Calculated properties

compound; space group; theory; computed onset energy in excess of the band gap E_g [eV]; lowest photon energy with direct absorption coefficient α_dir ≥ 10 μm⁻¹ [eV]; direct contribution to the absorption coefficient at 589 nm [per μm]; photovoltaic efficiency limit of a 0.5 μm film from direct optical transitions [%]
In4 S9 Sb2; P-3c1, trigonal; r2SCAN shifted to the HSE06 gap; 0.13; 2.01; 12; 27.2